Computed values

When the reaction OH* + tBuOH → OtBu* + H2O (surface group's replacement) on α-cristobalite SiO2(101) surface with 4.9 single silanol groups/nm² (periodic cell with a 1.63 nm² cross section) is calculated with transition-state theory on r2SCAN+rVV10 (remark: not checked against measurements), the log_10 k(100 °C) for barrier crossing by the adsorbed reactant (k in s⁻¹) is -6.7, the log_10 k(200 °C) for barrier crossing by the adsorbed reactant (k in s⁻¹) is -2.7, the log_10 k(300 °C) for barrier crossing by the adsorbed reactant (k in s⁻¹) is 0.0 and the log_10 k(400 °C) for barrier crossing by the adsorbed reactant (k in s⁻¹) is 1.9.

When the reaction PH2* + H* → PH* + H2(g) (elimination from an adsorbed fragment; the group's H leaves with the other site's H) at the two atoms of one dimer (Ge-PH2 and Ge-H) on otherwise H-covered Ge(001)-2×1 (2.56 nm² cell) is calculated with transition-state theory on HSE06-D3(BJ)//r2SCAN+rVV10 (remark: not checked against measurements), the log10 of k in 1/s for the activated step at a temperature of 300 °C is -4.2, the log10 of k in 1/s for the activated step at a temperature of 400 °C is -1.5 and the log10 of k in 1/s for the activated step at a temperature of 500 °C is 0.6.

We ran transition-state theory on r2SCAN+rVV10 on the etch step (*Si)SiBr3 + Br(g) → *Si• + SiBr4(g) (Br• breaking the last Si-Si back bond; once the site has reacted with 2 HBr) on Si(111), with one H on each top Si atom (1.15 nm² cell) (remark: this method missed its lab check on barriers; semilocal DFT tends to lower or remove radicals' barriers; the path was followed in a higher electronic state) and found that its base-10 logarithm of the forward rate constant in s⁻¹ at 25 °C, with the adsorbed state as the initial state is 2.6, its base-10 logarithm of the forward rate constant in s⁻¹ at 250 °C, with the adsorbed state as the initial state is 6.9 and its base-10 logarithm of the forward rate constant in s⁻¹ at 600 °C, with the adsorbed state as the initial state is 9.2.

When the reaction O-WCl4* + H2O → O-WCl3(OH)* + HCl (co-reactant's ligand exchange; following O-H* + WCl5 → O-WCl4* + HCl; the grafted W is bonded to one O of the surface) on hydroxylated α-Al2O3(0001) with 15.3 bridging OH/nm² (1.37 nm² slab cell) is calculated with transition-state theory on rev-vdW-DF2//r2SCAN+rVV10 (remark: r2SCAN+rVV10 missed its lab check on barriers), the base-10 logarithm of the rate constant (s⁻¹) at 300 °C, with the adsorbed state as the initial state is 5.8 and the base-10 logarithm of the rate constant (s⁻¹) at 400 °C, with the adsorbed state as the initial state is 6.8.

When the reaction N-H* + SiHMe3 → N-SiMe3* + H2 (first ligand exchange) on NH2/NH-terminated β-Si3N4(0001) (6.0 and 6.0 nm⁻², respectively) (periodic cell with a 1.50 nm² cross section) is calculated with transition-state theory on HSE06-D3(BJ)//r2SCAN+rVV10 (remark: r2SCAN+rVV10 missed its lab check on barriers), the log_10 k(300 °C) for barrier crossing by the adsorbed reactant (k in s⁻¹) is -2.9 and the log_10 k(400 °C) for barrier crossing by the adsorbed reactant (k in s⁻¹) is -0.7.